| compound | symmetry | case | method | remark | result |
|---|---|---|---|---|---|
| BH$_3$ adsorbed on the Rh (111) facet | - | - | detailed balance with unit sticking on r2SCAN+rVV10//rev-vdW-DF2 | the same calculation in rev-vdW-DF2 missed its lab check on binding energies; the slab's lower magnetic state isn't used | log10(k$_{des}$/s⁻¹) at 200 °C -15.9; log10(k$_{des}$/s⁻¹) at 300 °C -10.2; log10(k$_{des}$/s⁻¹) at 400 °C -6.3 |
| clean Cu(111) | - | O atom (bonded to C and Si, and to Cu of the surface) of intact adsorbed SiMe3(OMe), adsorbate coverage of 1.14 per nm² | r2SCAN ΔSCF on r2SCAN+rVV10 geometries | not checked against measurements | core-level O 1s binding-energy shift (relative to O bonded to C and Si in gaseous SiMe3(OMe), after adding the adsorbate-free surface's work function) -0.48 eV; initial-state part of the O 1s shift (relative to O bonded to C and Si in gaseous SiMe3(OMe), after adding the adsorbate-free surface's work function) 1.80 eV; final-state (screening) part of the O 1s shift (relative to O bonded to C and Si in gaseous SiMe3(OMe), after adding the adsorbate-free surface's work function) -2.28 eV |
| molybdenum | Im$\bar{3}$m | Bi solute atom at an Mo lattice site, coherent TB on (112), | RPBE on r2SCAN geometries | not checked against measurements | segregation energy at the site closest to the fault plane (negative = bound) -0.392 eV |
| polar orthorhombic (Pca21) ZrO2 with Lu on 6.25% of the cation sites and Nb on 6.25% of the cation sites | - | stress-free, one quasi-random Zr28Lu2Nb2O64 cell, single domain, axis 1 the long one and 3 along the polarization as counted from fluorite | PBEsol | not checked against measurements | elastic tensor component C$_{44}$ 80 GPa; elastic tensor component C$_{55}$ 82 GPa; elastic tensor component C$_{66}$ 118 GPa |
| diplatinum silicide | I4/mmm | at stoichiometry | r2SCAN + transition-state theory with r2SCAN vibrations | this method missed its lab check on diffusion in compounds; a lower path may exist | activation energy for net-transport (non-tracer) diffusion of Si in the basal plane at 300 °C 3.33 eV; lg(D$_{⊥c}$/(cm²/s)) of Si, net-transport non-tracer diffusivity, T = 100 °C -47.1; lg(D$_{⊥c}$/(cm²/s)) of Si, net-transport non-tracer diffusivity, T = 300 °C -31.4; lg(D$_{⊥c}$/(cm²/s)) of Si, net-transport non-tracer diffusivity, T = 400 °C -27.0; pre-exponential factor of the net-transport (non-tracer) diffusion coefficient of Si in the basal plane 0.008 cm²/s; ΔV* for Si diffusion ⊥ c (net transport, not tracer) 0.97 atomic volumes |
| Nd-substituted polar orthorhombic Hf$_{0.5}$Zr$_{0.5}$O$_2$ with Nd on 18.8% of cation sites and 4.69% of the O sites vacant to compensate it | - | σ = 0, single SQS configuration, Hf$_{13}$Zr$_{13}$Nd$_6$O$_{61}$ | r2SCAN+rVV10 | not checked against measurements; the polar phase is strongly distorted | a-axis length 5.255 Å; unit-cell edge b 5.150 Å; lattice constant c 5.176 Å |
| aqueous oxidation of the Si-Si bond of SiH-Si across the dimer of a nine-atom cage cut from Si(100) and capped with H (a cluster model of silicon) by H2O2 | - | 3 additional explicit water molecules, 1 M etchant, stepwise oxidation | r2SCAN-D4/SMD//B3LYP-D4 | this method missed its lab check; the change with temperature is unreliable | log₁₀(k$_{TST}$/s⁻¹) per bond (80 °C, [etchant] = 1 M) -2.5 |
| a-SiOCN (11 at.% H, Si$_{40}$O$_{40}$N$_{18}$C$_{10}$H$_{14}$ supercell) | - | one triplet O2 molecule, one cell's permeation bottleneck, inside a 7 Si/2 N/5 O ring, center 1.73 Å from the nearest original glass atom position, tightest contact 2.37 Å from O to O | r2SCAN on r2SCAN+rVV10 geometries | not checked against measurements; the glass is a bond-switching model; the search can miss sites where the gas takes an electron or reacts | gas permeation barrier, taken as the maximum insertion energy along the easiest path through the glass with respect to the free gas 1.83 eV; diffusion activation energy E$_D$ (maximum along the most favourable pathway through the glass, measured from the most stable site) 1.93 eV |
| 4H-silicon carbide | - | arsenic-fluorine pair (As$_{Si}$–F$_{C}$), ground-state structure at each charge state q | r2SCAN | not checked against measurements | minimum eigenvalue of the elastic dipole tensor P(q = +2), electron chemical potential at the VBM (positive for a defect that expands the host) 1.4 eV; elastic dipole tensor, middle principal component, q = +2, E$_F$ at VBM, positive if the defect expands the lattice 8.9 eV; maximum principal elastic dipole, charge +2, E$_F$ − E$_{VBM}$ = 0 (positive for expansion) 22.6 eV |
| one Cl atom on free-standing monolayer h-BN with a divacancy | - | - | HSE06-D3(BJ) on r2SCAN+rVV10 geometries | barely checked against measurements | energy released on binding the free atom at its most stable site 4.50 eV; energy relative to ½ Cl2 (at its deepest site) -3.19 eV; energy relative to an adatom on the pristine sheet (at its deepest site) -4.00 eV |
| sinoite (disilicon dinitride oxide) | - | substitutional copper on the silicon site (Cu$_{Si}$), charge -1, spin 1, about C1 symmetry, nucleus: Si with 1 O at 1.63 Å and 3 N at 1.69 to 1.74 Å, 3.14 Å from the atom with the most spin | PBEsol on HSE06 geometries | - | net spin within the atom's Voronoi cell 0.007 electrons |
| fluorinated β-phase Ga$_2$O$_3$(010) with 11.6 F per square nanometre | - | reaction Ga* + 3 F* + Sn(acac)2(g) → Ga vacancy + GaF2(acac)(g) + SnF(acac)(g) at a top Ga atom (originally bonded to 3 F and 2 O), 1.37 nm² supercell | rev-vdW-DF2//r2SCAN+rVV10 | r2SCAN+rVV10 missed its lab check on which materials etch; the surface is metastable, as it has a lower form | total reaction energy per atom removed 2.81 eV |
| Al[CH$_3$CH(CH$_2$)CH$_3$]3 adsorbed on Al$_3$Ta(110) terminated by a layer of Al atoms | - | - | rev-vdW-DF2 | some starts fell apart, so it may be short-lived | ΔZPE of adsorption 0.01 eV; Bader charge on the adsorbate (net) -0.55 e; work function shift on adsorption at 1 adsorbate per 1.86 nm² -0.18 eV; top harmonic vibrational frequency of the adsorbed species 3014 cm-1 |
| amorphous oxide with a metal composition of In:Ga:Zn = 4:1:1 | - | O atom (bonded to 2 In and 2 Zn; 2.46 Å from the defect) at an O vacancy (charge +2; the missing O was bonded to 2 In and 2 Zn; nearest metals In at 2.0 Å, Zn at 2.4 Å, In at 2.7 Å, Zn at 2.8 Å and In at 3.4 Å) | LAK on r2SCAN geometries | such values missed their lab check; a learned potential made the glass; includes a lasting rearrangement of the glass | ¹⁷O QCC (C_Q) -2.41 MHz |
| Pd adatom on free-standing graphene with a tetravacancy (one C and its three nearest neighbours removed) | - | - | rev-vdW-DF2 on r2SCAN+rVV10 geometries | the same calculation in r2SCAN+rVV10 missed its lab check | binding strength at the deepest site, measured from the isolated atom (positive if bound) 3.30 eV; energy of the most strongly bound site measured from the adatom state on the pristine sheet -1.99 eV |
| a 3-layer stack of H-MoTe2 in AbA BcB AbA stacking | - | sites lettered from the bottom, anions in capitals, in an applied vertical field D/ε0, positive upward, atoms held fixed | LDA | not checked against measurements | calculated electronic band gap with a field of 2 V/nm applied 0.796 eV |
| a-HfO$_2$ with an OH site density of 6.7 sites/nm² | - | (cyclopentadienyl)tris(dimethylamido)hafnium adsorbed on a full inhibitor layer of methanesulfonic acid (bound by MeSO3H + OH* → CH3SO3* + H2O; 4.2 per nm²), surface cell area 1.19 nm², p = 10 Pa | transition-state theory on r2SCAN+rVV10 | not checked against measurements; one patch of a glass that a learned potential made; with estimated vibrations | log10 of the equilibrium fractional coverage by the intact molecule at 250 °C, ignoring reactions -8.7 |
| elementary step cyclo[C(CHCH$_3$)CCHCHCH]_ads → cyclo[C(CHCH$_3$)CCCHCH]_ads + H_ads at the Si-terminated NiSi$_2$(111) surface | - | - | harmonic transition-state theory on RPBE//rev-vdW-DF2 | - | log10 k$_{fwd}$ (s⁻¹) at 200 °C 0.0; log10 k$_{fwd}$ (s⁻¹) at 300 °C 2.3; log10 k$_{fwd}$ (s⁻¹) at 400 °C 3.9; base-10 logarithm of the per-site reverse rate constant in s⁻¹ at 300 °C and unit coverages 5.6 |
| reaction GeCl$_4$(g) + Si$_2$H$_6$(g) → GeCl$_3$SiH$_3$(g) + SiH$_3$Cl(g) | - | - | ωB97M-V//ωB97X-D3(BJ) | not checked against measurements | Δ$_r$H(298 K) -56.6 kJ mol⁻¹; Gibbs free energy of reaction at 100 °C and 1 bar -62.6 kJ mol⁻¹; Gibbs free energy of reaction at 200 °C and 1 bar -63.6 kJ mol⁻¹; Gibbs free energy of reaction at 300 °C and 1 bar -64.4 kJ mol⁻¹; Gibbs free energy of reaction at 400 °C and 1 bar -65.1 kJ mol⁻¹ |
| reaction of the HF$_2$⁻ ion with Si(GeH$_3$)$_2$F-H (a cluster model of SiGe) in water that breaks the Si-H bond | - | with 3 extra explicit water molecules and 1 M etchant, via an associative route | B3LYP-D4/C-PCM | this method missed its lab check; B3LYP-D4 and ωB97M-V disagree, so the saddle may be misplaced | ΔG at 25 °C from the lower to the upper of the two points defining the ωB97M-V barrier 90.0 kJ mol⁻¹ |
| polar orthorhombic (Pca21) HfO2 with Yb on 6.25% of the cation sites and compensating vacancies on 1.56% of the O sites | - | stress-free, one quasi-random Hf30Yb2O63 cell | PBEsol | not checked against measurements | a-axis length 5.237 Å; unit-cell edge b 5.030 Å; lattice constant c 5.067 Å |
| Cl adatom on the mixed Al/Ni-terminated NiAl(110) surface | - | Cl at 1.4 at./nm², strongest binding site | BEEF-vdW on rescaled rev-vdW-DF2 geometries | the same calculation in rev-vdW-DF2 missed its lab check on pure metals | adsorption energy (Cl taken from gaseous HCl minus ½ H2, negative if exothermic) -0.93 eV |
| hexagonal La2O3 | P-3m1 | interstitial H next to interstitial H, charge +2, at a 4-fold site of O, C1 but nearly Cs symmetry, atom: one of the defect's two H, with 1 O and 3 La as neighbours | r2SCAN | - | largest wavenumber from the one-atom partial Hessian (rest of the lattice frozen) 3021 cm-1; single-atom vibrational frequency along the axis of intermediate stiffness with all other atoms frozen 1190 cm-1; lowest vibrational wavenumber from the single-atom partial Hessian (all other atoms frozen) 976 cm-1 |
| an adlayer of atomic Mo on Si-terminated Mo3Si(110) | - | 1.35 nm² cell | r2SCAN+rVV10//rev-vdW-DF2 | not checked against measurements; at best metastable in rev-vdW-DF2 | E$_f$ per adsorbate at 18.5 nm⁻² (average, referenced to bulk Mo) 0.49 eV |